Computed values

With PBEsol, we obtain for GaPd₂La [P6₃/mmc] (same cell size and shape as ScPd₂Ga) a theoretical VBM–CBM gap of 0.0 eV.
Calculations on CaSrCs₂As₂ [P4̄m2] with r2SCAN yield an εs of 12.